Computed values

Formula  Symmetry  Case  Functional  Remark  Principal ¹³⁹La hyperfine value (smallest in size) [MHz]  Principal ¹³⁹La hyperfine value (middle in size) [MHz]  Principal ¹³⁹La hyperfine value (largest in size) [MHz]
hexagonal La2O3  P-3m1  Zn on La's site, charge +1, spin 1, about Cs symmetry, nucleus: La with 7 O at 2.34 to 2.79 Å, 2.79 Å from the atom with the most spin, mean of 2 alike  HSE06  a lower, rearranged state exists; the isotropic part lacks core polarization  -4.97  -5.85  -7.03